AuBe8Sn3Si4As16 in I-4 was studied in r²SCAN, where its formation energy equals -0.2 eV per atom.
Within r²SCAN, Ti5Sb3 in P63/mcm is found to have a largest atomic moment of 0.49 μB, a magnetisation of 0.13 T, a size of the spin polarisation at Fermi level of 28 % and a lead of parallel spins over the best other order of 5 meV per magnetic atom.
CdGa2Se2S2 in C2 was studied in HSE06+D3, where its computed band gap equals 2.9 eV. When CdGa2Se2S2 (phase not stated) is measured, the band gap is 2.67 eV (300 K, direct, absorption).
The (010) surface of GeTa3Te6 in Pnma was studied in RPBE, where its adsorption energy of OH by RPBE equals 1.64 eV.
Within r2SCAN+DMFT at 600 K with a fixed double counting, paramagnetic, Fe14InSi in P4/mmm (double counting: fixed, kelvin: 600) is found to have a paramagnet's gap by DMFT of 0.0 eV.
The (101) surface of Pt5Be4Cd in P4/mmm was studied in LDA, where its surface energy equals 2.1 J/m².
ScInTe3 in Cmc2_1 was studied in HSE06+D3, where its computed least direct gap equals 1.14 eV, its computed band gap with spin-orbit coupling equals 0.73 eV, its density equals 5.84 g/cm³ and its energy above competing phases equals 22 meV/atom.
The (0001) surface of RaAg in P6_3/mmc was studied in r2SCAN+rVV10, where its surface energy equals 0.3 J/m².
Within derived from a search for surface states (r2SCAN+rVV10), MgCd2S3 in Cmc2_1 (remark: may differ on a face or cut of like energy) is found to have a share of the crystal's semilocal gap that the face keeps of 97 %.
PrY11In12S36 in Pm was studied in HSE06+D3 (remark: 4f levels left out), where its computed band gap equals 3.0 eV.
PtAu2 in I4/mmm was studied in r²SCAN, where its computed band gap equals 0.0 eV.
The (11-20) surface of ZrCoGa in P-62m was studied in r²SCAN, where its surface energy equals 2.1 J/m².
K2B4O7 in P-1 was studied in r²SCAN, where its bulk modulus equals 48 GPa.
Within r²SCAN, GdMgPt in P-62m is found to have a computed band gap of 0.0 eV.
CdIn2SiN4 in I-42m was studied in r²SCAN, where its magnetic moment equals 0.0 μB per atom.
LaY7O12 in C2/c was studied in HSE, where its computed band gap equals 5.6 eV.
Ba2Sn3O8 in C2/m was studied in r2SCAN+U, where its volume equals 16 Å³ per atom.
Nd2CoC in Immm was studied in r²SCAN, where its density equals 6.50 g/cm³, its energy above competing phases equals -24 meV/atom and its states at Fermi level equals 0.57 per eV per atom.
Within r²SCAN, LaPdCu in P-62m is found to have a volume of 21 Å³ per atom.
Ni27AlSi26 in Pm-3m was studied in r²SCAN, where its density equals 6.57 g/cm³, its cohesive energy equals 4.90 eV/atom and its states at Fermi level equals 0.223 per eV per atom.
Within LDA, Ba3Ge5 in Cmcm is found to have a shear modulus of 27 GPa and a Young's modulus of 67 GPa.
A neutral Mn vacancy in Ca2MnPt2 in Immm was studied in r²SCAN, where its change of the net moment by a vacancy equals 4.26 μB.
Within r²SCAN, the (010) surface of wurtzite-kesterite silver zinc tin sulfide is found to have an ionization energy of 6.0 eV.
An isolated Pb impurity in TiGe in Pnma was studied in r²SCAN, where its heat of solution of Pb equals 2.22 eV, its heat of solution of Pb at saturation equals 2.22 eV and its change of volume by one atom of Pb equals 11.9 Å³.